{"formula": "a-In–Ga–Zn–O with cation ratio In:Ga:Zn = 2:1:1", "case": "In atom (bonded to 5 O; 2.63 Å from the defect) at interstitial H (charge -1; as H on metal; nearest metals Zn at 1.6 Å, Zn at 1.7 Å, In at 2.6 Å, Ga at 2.9 Å and Zn at 3.2 Å)", "xc": "r2SCAN", "remark": "such values missed their lab check, which had only other elements; a learned potential made the glass; usually not the lowest form at this charge; includes a lasting rearrangement of the glass", "quadrupole coupling C_Q of ¹¹⁵In [MHz]": 336, "field-gradient asymmetry η": 0.46}
{"formula": "orthorhombic NbRuB", "sg": "Pmma", "case": "r2SCAN-optimized geometry with lattice parameters b < c < a", "xc": "HSE06", "ballistic conductance per area (across the (111) plane) [×10¹⁵ S/m²]": 0.658}
{"formula": "splitting of chemisorbed CH₃N(CH₂)CHCH(CH₃)O into adsorbed CH₃CH(O)CHN(CH₂)CH₂ and a hydrogen adatom on Si-terminated NiSi₂(111)", "xc": "harmonic transition-state theory on optB88-vdW//rev-vdW-DF2", "remark": "the same calculation in rev-vdW-DF2 missed its lab check on barriers; the barrier may be too low, as DFT didn't follow the whole path", "log10 of the forward rate constant in s⁻¹ (200 °C)": 4.4, "log10 of the forward rate constant in s⁻¹ (300 °C)": 5.7, "log10 of the forward rate constant in s⁻¹ (400 °C)": 6.7, "log10 of the backward rate constant in s⁻¹ (300 °C, per site at unit coverages)": 5.4}
{"formula": "reaction of [B(OH)₄]⁻ with H₄SiO₄ in water to give [B(H₃SiO₄)(OH)₃]⁻ and H₂O", "case": "ligand, in any protonation state: silicate", "xc": "PBE0-D3(BJ)/SMD//B3LYP-D4 with no outer waters", "remark": "not checked against measurements, and ωB97M-V/SMD's mean absolute error on binding constants is 8.1 log units", "log10 of the equilibrium constant at 25 °C": 2.1}
{"formula": "a-Si₃N₄ surface bearing 4.3 NH₂ groups and 4.3 NH groups per nm²", "case": "Hf(NO3)4 adsorbed on a full inhibitor layer of acetylacetone (enol) (bound by Hacac + NH2* → C5H7O2* + NH3; 3.4 per nm²), in-plane cell area 1.16 nm², pressure of the gas 10 Pa", "xc": "transition-state theory on rev-vdW-DF2//r²SCAN+rVV10", "remark": "not checked against measurements; one patch of a glass that a learned potential made; the slab has a lower form; with estimated vibrations", "log10 of the equilibrium fractional coverage by the intact molecule, ignoring reactions (250 °C)": -3.4}
{"formula": "short-circuited Ru(0001)/Hf₀.₅Zr₀.₅O₂(111)/Ru(0001) capacitor with a polar Pca2_1 film", "case": "6 cation planes thick, ordered alloy, hcp Ru strained to fit the film, abrupt single-domain model, polarization counted from cubic fluorite, with W in place of all the outermost cations and 1 O added for each outermost cation at its top interface", "xc": "r²SCAN+rVV10", "remark": "not checked against measurements", "difference between the polarities in the two interfaces' mean electron barrier (polarized up minus down) [eV]": -0.30, "energy difference between the polarities (polarized up minus down) [J/m²]": -0.39, "voltage on the top electrode that makes both polarities equally stable (to first order) [V]": 0.64}
{"formula": "gas-phase dissociative ionization e⁻ + MnMe(CO)3 → MnMe(CO)2 + CO⁺ + 2 e⁻", "xc": "B2GP-PLYP-D3(BJ)//ωB97X-D3(BJ)", "remark": "not checked against measurements; a ground state's spin is unsure; spin-contaminated", "thermochemical threshold energy at 0 K [eV]": 15.95}
{"formula": "OSG (SiCOH) with one methyl group per Si atom (modeled as Si₂₂C₂₂O₃₃H₆₆)", "case": "reaction Si-O + HF → Si-F + H-O of one molecule with one Si-O bond, at one 1.63 Å bond picked for a low transition state, with the attacked Si bonded to 3 O and 1 C, and the leaving O to 2 Si at an angle of 132° to the bond, before the molecule comes", "xc": "r²SCAN+rVV10", "remark": "the glass is a bond-switching model", "Bader charge of the attacked Si [e]": 3.16, "Bader charge of the leaving O [e]": -1.64}
{"formula": "OH-terminated amorphous HfO₂ (6.7 OH nm⁻²)", "case": "inhibitor layer of butyl(dimethylamino)dimethylsilane (bound by SiMe2(nBu)(NMe2) + H* → SiC6H15* + C2H7N), 1.19 nm² surface unit cell", "xc": "optB88-vdW//r²SCAN+rVV10", "remark": "r2SCAN+rVV10 missed its lab check on layers' densities and losses; one patch of a glass that a learned potential made", "saturation coverage (until sites run out or further molecules gain over 0.7 eV less than the first) [molecules per nm²]": 2.5}
{"formula": "orthorhombic PtSi", "sg": "Pnma", "case": "freestanding 0.56-nm-thick (100)-oriented thin film, 8 atomic planes, both surfaces ending in Si 0.96 Å above the adjacent Pt plane as cut", "xc": "RPBE on rescaled r²SCAN geometries", "remark": "not checked against measurements", "excess energy over the bulk crystal (0 K) [eV/atom]": 0.427, "excess energy per nominal surface area (0 K) [J/m²]": 1.24}
{"formula": "Cu (111), bare", "case": "reaction [C6H3N3]H* + RuO4 → [C6H3N3]ORuO2(OH)* at a full inhibitor layer of benzotriazole (bound by benzotriazole → C6H4N3* + ½ H2; 4.7 per nm²), in-plane cell area 1.48 nm², pressure of the gas 10 Pa", "xc": "transition-state theory on rev-vdW-DF2//r²SCAN+rVV10", "remark": "not checked against measurements; from a constrained structure, not a true saddle; the adsorbed precursor is ionized, so this holds only at about one per cell; with estimated vibrations", "Arrhenius activation energy of the reaction from the adsorbed state (250 °C) [eV]": 0.74, "log10 of the rate constant of the reaction from the adsorbed state in s⁻¹ (250 °C)": 5.1}
{"formula": "MoCl₅ on clean Rh(111)", "case": "1.01 intact molecules per nm²", "xc": "vdW-DF2", "remark": "the same calculation in r2SCAN+rVV10 missed its lab check; the clean slab may have lower forms", "adsorption energy (negative if bound) [eV]": -2.94}
{"formula": "bare W(110)", "case": "reaction MoCl5 → MoCl4* + Cl* at a full inhibitor layer of HCOOH (bound by HCOOH → CHO2* + ½ H2; 7.4 per nm²), 1.48 nm² cell", "xc": "optB88-vdW//r²SCAN+rVV10", "remark": "not checked against measurements; from a constrained structure, not a true saddle; the inhibitors move aside, over an unknown barrier; the top may be a constrained point on the way into the layer", "transition-state energy (relative to the separated reactants) [eV]": -0.61, "shift of the transition-state energy by the inhibitor (inhibited less uninhibited surface, each at its best site) [eV]": 5.39}
{"formula": "HF adsorbed on amorphous SiO₂ (OSiMe3: 2.1 nm⁻², OH: 2.1 nm⁻²)", "case": "0.69 intact molecules per nm²", "xc": "CCSD(T)-corrected RPA+rSE//r²SCAN+rVV10", "remark": "not checked against measurements; distant slab atoms move, so it may depend on the cell's size; one small patch, and a learned potential made the glass; the surface is metastable, as it has a lower form", "adsorption energy (negative if bound) [eV]": -0.50}
{"formula": "gas-phase dissociation n-Si4H10 → SiH3SiHSiH2SiH3 + H", "case": "parent molecule: tetrasilane", "xc": "r²SCAN-D4//ωB97X-D3(BJ)", "remark": "not checked against measurements", "bond dissociation energy at 0 K [eV]": 3.45}
{"formula": "SiH3SiH2SiH2 adsorbed on Si-terminated C54-TiSi2(111)", "xc": "rev-vdW-DF2", "remark": "this method missed its lab check", "formation energy (against SiH4(g) and H2(g)) [eV]": -0.80}